First-principles data

formula  symmetry  case  theory  remark  highest Γ-point phonon frequency [cm-1]
Al3As2BP2  Pmm2  -  GGA-PBEsol  without LO-TO splitting  599
FeMgPt2  P4/mmm  ε_biax = -0.5% in the (001) plane  r²SCAN  without LO-TO splitting  306